Calculated properties

Formula	Space group	Method	Result	experiment
cubic europous fluoride	-	vdW-DF2	νTO(Γ) 169 cm-1	zone-centre TO phonon = 194 cm⁻¹ (fluorite, infrared-active F1u mode)
TeCl4 (tellurium(IV) chloride)	C2/c, #15	SCAN	lattice parameter along the a axis 17.035 Å; cell length b 10.636 Å; unit-cell edge length c 15.253 Å; unit-cell angle β 116.50 °	-
Cd4P2I3	Pbca, #61	HSE06, corrected for spin-orbit coupling	computed direct gap Eg^dir 2.25 eV	-
AlB2-type vanadium diboride	P6/mmm, #191	vdW-DF3-opt2	net spin moment 0.0 Bohr magnetons per atom	-
BaCuSF	P4/nmm	r2SCAN0	computed direct gap Eg^dir 3.74 eV	band gap = 3.2 eV (P4/nmm, 298 K, bulk, undoped)
Pb2NbO2(SeO3)2Cl	P21	rVV10	E_form -1.6 eV atom⁻¹	-
B2 LuIr	Pm-3m	PBE0	net spin moment 0.0 Bohr magnetons per atom	-
Na2Mg(CO3)2	R-3, #148	optB86b-vdW	computed direct gap Eg^dir 4.68 eV	-